Computed values

Task: estimate the r2SCAN result for HgMg3TeSe3 (R3m).
Answer: mean electron effective mass 0.17 electron masses

Task: estimate the PBEsol result for Mg2La3Ga (Cmmm).
Answer: bulk modulus 41 GPa